First-principles data

Task: estimate the DFT (r2SCAN) result for Sc2Hf2Rh3 in R-3m.
Answer: bulk resistivity times mean free path along the axis where the product is largest 27.8 ×10⁻¹⁶ Ω m²

Q: What does DFT (r2SCAN) give for CaBiO5P in P-1, no. 2?
A: The electron occupation of the 6s subshell per bismuth atom is 1.7, the Bi 6s-band center vs. VBM (occupied states) is -7.92 eV, the electron occupation of the 6p subshell per bismuth atom is 1.4, the Bi 6p-band center vs. VBM (occupied states) is -3.53 eV, the electron occupation of the 3p subshell per phosphorus atom is 1.0 and the P 3p-band center vs. VBM (occupied states) is -5.23 eV.

Task: estimate the DFT (r2SCAN) result for HfRh2Zn in P4/mmm.
Answer: total DOS at the Fermi energy calculated with SOC 0.13 per eV per atom and atomisation energy per atom including spin-orbit effects 5.38 eV per atom

Task: estimate the r2SCAN+U result for PuBiRb2O6 in Fm-3m, no. 225.
Answer: unsigned on-site spin magnetic moment (Pu, w/ SOC) 1.31 μ_B

Task: estimate the r2SCAN+rVV10 result for tetraindium tritelluride in Pnnm, no. 58.
Answer: modulus of rigidity 17.6 GPa, elastic modulus 44.3 GPa, Poisson ratio 0.26, mass per unit volume 6.22 g cm⁻³, bulk modulus of elasticity 29.6 GPa and A^U 1.2

Task: estimate the DFT (r2SCAN) result for Al8Ga2V in C2/m, no. 12.
Answer: electron occupation of the 3p subshell per aluminum atom 2.1 and centre of gravity of the occupied Al 3p states with respect to the Fermi energy -4.37 eV

Q: What does r2SCAN+rVV10 give for In2Sr6NF in Fm-3m, no. 225?
A: The net magnetic moment μ is 0.0 Bohr magnetons per atom.

Q: What does r2SCAN+rVV10 give for InAg5Te6 in C2/m, no. 12?
A: The average volume of silver atoms by Bader partitioning is 19.9 Å^3, the average volume of indium atoms by Bader partitioning is 19.7 Å^3 and the average volume of tellurium atoms by Bader partitioning is 30.8 Å^3.

Task: estimate the r2SCAN+rVV10 result for Rb6At2Cl3 in C2/m, no. 12.
Answer: average Bader charge of Rb 0.79 e, average Bader charge of At -0.83 e and average Bader charge of Cl -0.88 e

Task: estimate the DFT (r2SCAN) result for PtPd2Ge in P4/mmm, no. 123.
Answer: ε″ (interband, 3 eV) 18 and ε″ (interband, 5 eV) 6.6

Task: estimate the DFT (r2SCAN) result for Sn2Ir in Cmce, no. 64.
Answer: ε″ (interband, 0.5 eV) 49, ε″ (interband, 0.75 eV) 35, ε″ (interband, 1 eV) 23, ε″ (interband, 1.25 eV) 18, ε″ (interband, 1.5 eV) 17 and ε″ (interband, 2 eV) 12

Q: What does DFT (r2SCAN) give for Ru2CoCaB2 in Cmmm, no. 65?
A: The volume per atom is 13 Å3/atom.

Task: estimate the DFT (r2SCAN) result for Sn2Pt2Ba in C2/m, no. 12.
Answer: ε″ (interband, 0.5 eV) 38, ε″ (interband, 0.75 eV) 37, ε″ (interband, 1 eV) 25, ε″ (interband, 1.25 eV) 27, ε″ (interband, 1.5 eV) 22 and ε″ (interband, 2 eV) 14

Q: What does DFT (r2SCAN) give for Ga6RhRuBa2 in Immm, no. 71?
A: The ε″ (interband, 0.5 eV) is 11, the ε″ (interband, 0.75 eV) is 18, the ε″ (interband, 1 eV) is 19, the ε″ (interband, 1.25 eV) is 22, the ε″ (interband, 1.5 eV) is 19 and the ε″ (interband, 2 eV) is 20.

Task: estimate the DFT (r2SCAN) result for In3Ir2Sr2 in C2/m, no. 12.
Answer: optical reflectivity R at 450 nm 45 %, optical reflectivity R at 550 nm 43 %, optical reflectivity R at 633 nm 50 % and optical reflectivity R at 650 nm 52 %

Task: estimate the DFT (r2SCAN) result for ZnPt3 in C2/m, no. 12.
Answer: ε″ (interband, 0.5 eV) 95, ε″ (interband, 0.75 eV) 59, ε″ (interband, 1 eV) 40, ε″ (interband, 1.25 eV) 32, ε″ (interband, 1.5 eV) 27 and ε″ (interband, 2 eV) 19